At the DFT-r2SCAN level, PbBiCu$_4$FeS$_6$ (Pmc2$_1$) shows a formation energy of -0.42 eV per atom.
At the DFT-r2SCAN level, SrCoNiAs$_2$ (I$\bar{4}$m2) shows a formation energy of -0.68 eV per atom.
At the r2SCAN+rVV10 level, C$_{32}$H$_{20}$Br$_4$N$_6$NiS$_4$ (P$\bar{1}$) shows a formation energy of 0.09 eV per atom.
At the r2SCAN+rVV10 level, BaSrSeF$_2$ (P4mm) shows a formation energy of -3.40 eV per atom.